| Formula | Case | Functional | Remark | G(top) − G(bottom) at 25 °C for the two points that set the ωB97M-V barrier [kJ mol⁻¹] |
|---|---|---|---|---|
| reaction of HF with Si(NH₂)₃–NHCH₃ (model compound for SiCN) that cleaves the Si–N linkage in aqueous solution | associative attack at 1 molar etchant, with 3 more water molecules included explicitly | B3LYP-D4/C-PCM | this method missed its lab check; ωB97M-V's Si-N barriers are far below those from measured etch rates | 19.1 |
| Si–N bond cleavage in the silicon nitride cluster model Si(NH₂)₃-NHSiH₃ by two HF molecules in aqueous solution | associative route in 1 M pre-associated etchant with 3 extra explicit solvent waters | B3LYP-D4/C-PCM | this method missed its lab check; probably overstates the barrier, as another protonated group would leave first; ωB97M-V's Si-N barriers are far below those from measured etch rates | 41.3 |
| aqueous cleavage of the Ti-N bond of Ti(OH)3-NH2 (a cluster model of the oxidised surface of a nitride of Ti) by HO2⁻ (keeping its O-O bond) | 3 extra explicit H2O, [etchant] = 1 M, incoming ligand coordinates to the metal first | B3LYP-D4/C-PCM | this method missed its lab check; the metal has fewer neighbors than in many solids, so may react far more easily than its film; the metal may hold too few waters; ωB97M-V's barriers on metals are below measured ones | 37.1 |
| aqueous Si(OSiH₃)₂(OH)-OH + HF₂⁻ reaction (Si–O cleavage, SiO₂ cluster model) | associative attack at 1 molar etchant, with 3 more water molecules included explicitly | B3LYP-D4/C-PCM | this method missed its lab check | 61.8 |
| aqueous cleavage of the P-O bond of [PH(O)2-OPH(O)2]²⁻ by water | extra explicit H2O: 3, medium: pure water, mechanism: associative | B3LYP-D4/C-PCM | this method missed its lab check; continuum solvation is poor at so high a charge | 135.5 |
| the aqueous oxidation of the Si-Ge bond of SiH(GeH3)(OH)-GeH3 (a cluster model of SiGe) by peracetic acid | 3 further explicit waters, etchant at 1 mol/L, multistep oxidation | B3LYP-D4/C-PCM | this method missed its lab check; ωB97M-V's barriers for Ge and SiGe are far above those from measured etch rates | 63.3 |
| oxidation of the Ge–Ge bond in the Ge model cluster GeH₂(GeH₃)-GeH₃ by aqueous Cl₂ | concerted oxidation with 3 additional explicit waters, etchant concentration 1 mol L⁻¹ | B3LYP-D4/C-PCM | this method missed its lab check; ωB97M-V's barriers for Ge and SiGe are far above those from measured etch rates | 74.1 |
| Si-H cleavage reaction between the F⁻ anion and silicon in aqueous media (cluster model: Si(SiH₃)₂(OH)-H) | associative attack at 1 molar etchant, with 3 more water molecules included explicitly | B3LYP-D4/C-PCM | this method missed its lab check | 93.7 |